First-principles data

rigid-ion Morse (force field) gives ScMgAlO$_4$ (R3m) a volume of 10.8 Å³/atom.
PET-MAD-S 1.6 (machine-learned potential) gives Cd3Zn2Se4Te (Cm) (at 2 GPa) a lowest optical phonon frequency at Γ (imaginary shown as negative) of 35.56 cm-1.